First-principles data

According to DFT (PBE), Ga4Ge3 (C2/m) has a mean distance from the Ga site to its first shell of neighbours of 3.071 Å.